DFT results

crystal & symmetry & system & functional & remark & result \\
\hline
TiC (titanium(IV) carbide) & Fm-3m & interstitial Be diffusion & PBEsol on r2SCAN geometries & not checked against measurements & migration energy for three-dimensional diffusion 2.09 eV; transition-state solution energy of Be, highest saddle, vs. elemental bulk Be 4.45 eV \\
V_Se with an added Cl in the near-interface region of amorphous HfO2 on a WSe2 monolayer & - & within 1L WSe2, 1.6 Å away from interface no. 1 & HSE06+D3(BJ) & one site in one model; shallow levels aren't counted; its depth differs with its charge & stable charge q (EF at the ML WSe2 VBM) 1 e; ground-state defect charge q with εF at the monolayer WSe2 conduction-band minimum -2 e \\